Simulation summary

formula, space group, method, remark, ΔEf [eV atom⁻¹]
Fe₁₂GaGe₃, Imm2, r2SCAN meta-GGA, doubtful: it includes the strain energy of another functional's geometry, -0.1
La₂ZnSi, P2₁/m, HSE06 hybrid DFT, doubtful: it includes the strain energy of another functional's geometry, -0.6
Fe₃Co₂Ni₅, P3m1, optB88-vdW, doubtful: it includes the strain energy of another functional's geometry, 0.0
Cu₃AgZn₂Si₂S₈, C2, AM05, doubtful: it includes the strain energy of another functional's geometry, -0.5